bixbyite indium(III) oxide, Ti_{In}–C_{O} pair, charge +2, spin 1/2, on the In site with 6 O at a mean 2.19 Å, about C1 symmetry, nucleus: In with 5 O at 2.09 to 2.18 Å, 3.5 Å from the atom with the most spin | DD-PBE0 on HSE06 geometries | ¹¹⁵In nuclear quadrupole coupling constant 312 MHz | spin density integrated over the atom's Voronoi cell 0.004 electrons